Simulation summary

orthorhombic SrLiAs in Pnma, No. 62, (102) facet
functional: r2SCAN
surface energy σ: 0.76 J/m2

tetragonal SnIn<sub>2</sub>ZnP<sub>4</sub> in I-4, No. 82, (114) facet
functional: r2SCAN
surface energy σ: 0.88 J/m2

tetragonal Ca<sub>5</sub>Si<sub>3</sub>F in I4/mcm, No. 140, (101) facet
functional: r2SCAN
surface energy σ: 0.94 J/m2

monoclinic Ni<sub>7</sub>Fe<sub>5</sub> in C2/m, No. 12, (100) facet
functional: r2SCAN
surface energy σ: 2.50 J/m2

chalcopyrite GaCuS<sub>2</sub> in I-42d, No. 122, (110) facet
functional: r²SCAN+rVV10
surface energy σ: 0.70 J/m2

wurtzite InN in P63mc, (20-21) surface
functional: r2SCAN
surface energy σ: 1.73 J/m2

orthorhombic MgNa<sub>2</sub>Br<sub>4</sub> in Cmmm, No. 65, (010) facet
functional: r2SCAN
surface energy σ: 0.18 J/m2

NaAcS2 in I41/amd, (001) surface
functional: r²SCAN+rVV10
surface energy σ: 0.54 J/m2

MnAlB in C2/m, (112) surface
functional: r2SCAN
surface energy σ: 1.65 J/m2

rhombohedral Zr<sub>5</sub>Ga<sub>2</sub>N<sub>3</sub> in R-3m, No. 166, (01-18) facet
functional: r2SCAN
surface energy σ: 1.81 J/m2

Co2AlGe in Fm-3m, (110) surface
functional: r2SCAN
surface energy σ: 1.59 J/m2

rutile TiO<sub>2</sub>, (301) facet
functional: r²SCAN+U+rVV10
surface energy σ: 1.43 J/m2
experimental value: TiO2 (rutile, P42/mnm): mean surface energy = 2.2 J/m² (surface enthalpy)

monoclinic AlGa<sub>3</sub>N<sub>4</sub> in Pm, No. 6, (013) facet
functional: r2SCAN
surface energy σ: 2.09 J/m2

monoclinic InMgCuTe<sub>3</sub> in Cm, No. 8, (112) facet
functional: r²SCAN+rVV10
surface energy σ: 0.48 J/m2

monoclinic PbBa<sub>2</sub>O<sub>3</sub> in P2<sub>1</sub>/c, No. 14, (11-1) facet
functional: r2SCAN
surface energy σ: 0.42 J/m2

tetragonal Sc<sub>2</sub>Cu<sub>2</sub>Sr<sub>3</sub>O<sub>5</sub>S<sub>2</sub> in I4/mmm, No. 139, (105) facet
functional: r2SCAN
remark: perhaps lowered by a distortion
surface energy σ: 0.85 J/m2

tetragonal Co<sub>4</sub>Ti<sub>4</sub>Ge<sub>7</sub> in I4/mmm, No. 139, (310) facet, nonmagnetic calculation
functional: r2SCAN
surface energy σ: 1.74 J/m2

orthorhombic NiGdSi<sub>2</sub> in Cmcm, No. 63, (100) facet
functional: r2SCAN
surface energy σ: 1.64 J/m2

orthorhombic NiTh<sub>2</sub>C in Cmcm, No. 63, (150) facet, nonmagnetic calculation
functional: r2SCAN
surface energy σ: 1.39 J/m2

tetragonal Bi<sub>2</sub>Ba<sub>5</sub>O<sub>2</sub> in P4/mmm, No. 123, (112) facet
functional: r²SCAN+rVV10
surface energy σ: 0.59 J/m2

monoclinic Mg<sub>3</sub>Ba<sub>2</sub>H<sub>10</sub> in C2/m, No. 12, (20-1) facet
functional: r2SCAN
surface energy σ: 0.56 J/m2

hexagonal GaV<sub>4</sub>C<sub>3</sub> in P6<sub>3</sub>/mmc, No. 194, (10-12) facet
functional: r2SCAN
surface energy σ: 2.27 J/m2

orthorhombic Cd<sub>2</sub>HgSeS<sub>2</sub> in Cmc2<sub>1</sub>, No. 36, (110) facet
functional: r²SCAN+rVV10
surface energy σ: 0.40 J/m2

cubic BiCoTi in F-43m, No. 216, (210) facet, nonmagnetic calculation
functional: r2SCAN
surface energy σ: 1.72 J/m2

BiSbTe3 in R3m, (01-18) surface
functional: r²SCAN+rVV10
surface energy σ: 0.35 J/m2

MnP-type FeP in Pnma, No. 62, (011) facet
functional: r2SCAN
surface energy σ: 1.70 J/m2

cubic ScTl<sub>2</sub>NaF<sub>6</sub> in Fm-3m, No. 225, (111) facet
functional: r2SCAN
surface energy σ: 0.40 J/m2

tetragonal Zr<sub>9</sub>S<sub>2</sub> in I4<sub>1</sub>/amd, No. 141, (103) facet
functional: r2SCAN
surface energy σ: 1.60 J/m2

Mg7In5 in P4/mmm, (112) surface
functional: r2SCAN
surface energy σ: 0.57 J/m2

TaGe in P213, (111) surface
functional: r2SCAN
surface energy σ: 2.11 J/m2

tetragonal GaNiHf<sub>4</sub> in P4/mcc, No. 124, (201) facet
functional: r2SCAN
surface energy σ: 2.11 J/m2

cubic Tc<sub>2</sub>WHf in Fm-3m, No. 225, (110) facet
functional: r2SCAN
surface energy σ: 2.95 J/m2